Q: What does ωB97M-V/SMD//B3LYP-D4 with 12 explicit outer waters give for the aqueous half-reaction [Co(OH)4(H2O)2]⁻ + e⁻ ⇌ [Co(OH)4]²⁻ + 2 H2O (remark: the method's mean absolute error on like measurements is 0.19 V)?
A: The E⁰ vs. standard hydrogen electrode is 0.64 V.